TaTiMoP3 (space group R3)
functional: PET-OMAD-S (machine-learned potential)
energy of formation: -1.02 eV per atom

Ti3C2P (space group P63/mmc)
functional: LDA
energy of formation: -1.07 eV per atom

AgSbSn (space group Amm2)
functional: r²SCAN
energy of formation: 0.16 eV per atom

LaAg4Al2 (space group I4/mmm)
functional: HSE
energy of formation: -0.28 eV per atom

In2Al2PAs3 (space group Pmm2)
functional: r²SCAN+D4
energy of formation: -0.49 eV per atom

Ga2AlAsSb2 (space group I-4m2)
functional: OFR2
energy of formation: 0.04 eV per atom

Lu2C3N6 (space group C2/m)
functional: MS1
energy of formation: -0.76 eV per atom

NaAgCdGeSe4 (space group I-4)
functional: GGA-PBEsol
energy of formation: -0.47 eV per atom

Ta2MoPd (space group Fm-3m)
functional: LDA
energy of formation: -0.12 eV per atom

Pb6ZnTe7 (space group I4/mmm)
functional: MACE-MPA-0 (machine-learned potential)
energy of formation: -0.37 eV per atom

Be3HgS3Se (space group P3m1)
functional: SevenNet-0+D3(BJ) (machine-learned potential)
energy of formation: -0.70 eV per atom

Hf3ZrC4 (space group Pmmm)
functional: HSE
remark: doubtful: it includes the strain energy of another functional's geometry
energy of formation: -1.08 eV per atom

BiAlPAs (space group R3m)
functional: MS-PBEl
energy of formation: -0.06 eV per atom

RbSnP (space group R3m)
functional: PBEsol+D3
energy of formation: -0.37 eV per atom

Au2SbTe (space group P-6m2)
functional: r²SCAN+SOC
energy of formation: 0.06 eV per atom

MgCdZr2Zn2 (space group Imma)
functional: AM05
remark: doubtful: it includes the strain energy of another functional's geometry
energy of formation: -0.14 eV per atom

La4Pb3GeO4 (space group I4mm)
functional: r²SCAN
energy of formation: -2.31 eV per atom

PbZnSe2 (space group I-42d)
functional: WC
remark: doubtful: it includes the strain energy of another functional's geometry
energy of formation: -0.44 eV per atom

CsSrH2F (space group P4/mmm)
functional: r²SCAN
energy of formation: -1.55 eV per atom

Sr2CuInO3Se (space group P4/nmm)
functional: HSE
energy of formation: -1.90 eV per atom

Nb2Mn3Si (space group R-3m)
functional: GGA-PBEsol
energy of formation: -0.44 eV per atom

KNa4F5 (space group R-3m)
functional: GGA-PBEsol
energy of formation: -2.69 eV per atom

Hf2RuRh (space group Fm-3m)
functional: r²SCAN
energy of formation: -0.88 eV per atom

In2Ga2Sb3As (space group P3m1)
functional: PET-MAD-S 1.6 (machine-learned potential)
energy of formation: -0.20 eV per atom

Na2Ga2Se3Te (space group C2)
functional: GGA-PBEsol
energy of formation: -0.75 eV per atom

Hg5S3Te2 (space group Imm2)
functional: HSE
remark: doubtful: it includes the strain energy of another functional's geometry
energy of formation: -0.24 eV per atom

TiTaAlC (space group P-6m2)
functional: SCAN+rVV10
remark: doubtful: it includes the strain energy of another functional's geometry
energy of formation: -0.73 eV per atom

Ca2MgTe3 (space group P-3m1)
functional: SCAN+rVV10
energy of formation: -1.52 eV per atom

NaAgFeBr4 (space group P2/m)
functional: WC
remark: doubtful: it includes the strain energy of another functional's geometry
energy of formation: -0.76 eV per atom

SrLaZn2Sb2 (space group P-3m1)
functional: PET-MAD-S 1.6 (machine-learned potential)
energy of formation: -0.83 eV per atom

BeCd2Zn2Te5 (space group Imm2)
functional: GGA-PBEsol
energy of formation: -0.35 eV per atom

V4NbC4 (space group I4/m)
functional: HSE
energy of formation: -0.65 eV per atom